{"formula": "P on Si's site with added H near the interface of HfO2/SiO2 on Si(001)", "case": "3.1 Å into the Si from interface 1, the upper (001) face of Si against SiO2", "xc": "HISS", "remark": "one site in one model; a metastable level in HSE06; the passivant doesn't stay bonded at the defect; the same calculation in HSE06 missed its lab check", "E_t − E_v (+2/+1), Si [eV]": 0.38, "E_t − E_v (+1/0), Si [eV]": 0.22}
{"formula": "oxygen vacancy near the interface of silicon (001) with SiO2", "case": "in the silicon, 0.3 Å away from interface 1", "xc": "HSE06", "remark": "one site in one model; one charge is only metastable; this method missed its lab check", "E_t − E_v (+1/0), Si [eV]": -2.79}